Computed values

τ-boride Ta$_{2}$Ni$_{21}$B$_{6}$(100), no spin
functional: r²SCAN
surface energy: 2.77 J/m2

MgNi$_{2}$Ge$_{2}$(11$\bar{2}$0) (space group P$\bar{3}$m1)
functional: r²SCAN
remark: on (11−20), next to Ni
DFT-r2SCAN transition-state energy for bond cleavage in H$_{2}$: 0.13 eV

La$_{6}$Cu$_{7}$Sb$_{8}$(01$\bar{1}$2) (space group R3)
functional: r²SCAN
surface energy: 0.92 J/m2

KNaSr3Ir8Si8 (space group I4mm)
functional: r²SCAN+rVV10
ΔE$_{f}$: -0.81 eV/atom